DFT results

Within rev-vdW-DF2, c-C(CHC)CHCHCHCH/Rh(111) is found to have a shortest adsorbate-to-substrate C–Rh bond distance of 1.96 Å and a length of the longest C-C bond within the adsorbed species of 1.48 Å.